Calculated properties

[RPBE//r2SCAN+rVV10] α-cristobalite SiO2(101) with a single-silanol density of 4.9 × 10^14 cm⁻², etch step (*O)2SiF2 + HF(g) + H2O(g) → (*O)SiF3 + *OH + H2O(g) (HF breaking the Si-O back bond, with H2O as the proton's relay; once the site has reacted with 1 HF), 1.63 nm² surface cell (remark: r2SCAN+rVV10 missed its lab check on barriers; the saddle may be that of another motion): intrinsic activation energy (relative to the adsorbed reactant) = 0.95 eV, apparent activation barrier relative to the separated reactants = 0.26 eV, activation energy of the reverse reaction, measured from the adsorbed products = 0.61 eV, overall activation barrier including product desorption (maximum energy increase from any state to a subsequent one) = 1.27 eV
[HSE06-D3(BJ)//r2SCAN+rVV10] (001)-(2×1) surface of Si, clean away from the reaction site, reaction PH2* → PH* + H* (decomposition of an adsorbed fragment; the group's H moves to a surface Si atom that is three or more bonds from its site, and its P atom bonds to a surface Si atom that is bonded to its site) at neighbouring atoms of two dimers in one row (Si-PH2 and Si-H), 2.36 nm² surface cell (remark: r2SCAN+rVV10 missed its lab check on barriers; a state with two lone dangling bonds may have a lower, spin-polarized form; the reference surface isn't in its lowest form): activation energy barrier (Ea) = 0.80 eV, reverse barrier height Eb,rev = 1.87 eV